{"formula": "gallium arsenide", "case": "substitutional Mg on the Ga site paired with antisite As on the Ga sublattice, in the q = +1 charge state", "xc": "r2SCAN", "remark": "such values missed their lab check, which had only other elements; one k-point can split like atoms by about 0.3 eV", "Ga 2p ΔBE (initial state, defective minus perfect crystal, 2-atom average at 3.5 Å from the defect center) [eV]": 0.24, "initial-state Ga 2p core-level binding energy shift relative to the pristine crystal, averaged over 2 atoms at 5.3 Å from the defect center (lower value of 2 inequivalent site types at that distance) [eV]": 0.01, "gallium 2p initial-state chemical shift in binding energy, referenced to the perfect lattice and averaged over the 2 atoms in the higher-valued of 2 distinct sets lying 5.3 Å from the centre of the defect [eV]": 0.37, "initial-state Ga 2p BE shift vs. pristine bulk (one atom, 6.0 Å from defect center) [eV]": 0.03}